First-principles data

Au1 Hf2 Rh2 [P4/mbm] / HSE06 (remark: doubtful: it includes the strain energy of another functional's geometry) / heat of formation: -0.88 eV/atom
ZnCd2HgTe4 [P-42m] / PBEsol / heat of formation: -0.33 eV/atom